Computed values

Task: estimate the DFT-LDA result for Sn3Ge3Cl16 (P1) (uniaxial [100] strain of +4.5%, laterally clamped).
Answer: theoretical bandgap energy 1.49 eV